r²SCAN predicts that tetragonal Ti3Pd5 [P4/mmm] (under 10 GPa) has a V/N of 14.6 Å^3/atom.
AM05 gives tetragonal Rb2SCl4 [I4/mmm] a bulk modulus B0 of 10 GPa.
AM05 predicts that tetragonal Ni2InSn3 [P4_2/mcm] (remark: doubtful: it includes the strain energy of another functional's geometry) has a configurational energy (Pn-3m ordering taken as zero) of 4.701 meV/atom.
HSE06+BSE gives tetragonal CaB2O4 [I4/m] a ground-state direct-exciton binding energy of 0.968 eV, a spectral position of the lowest-energy bright exciton of 6.348 eV and a refractive index n at 589 nm with electron-hole interaction of 1.729.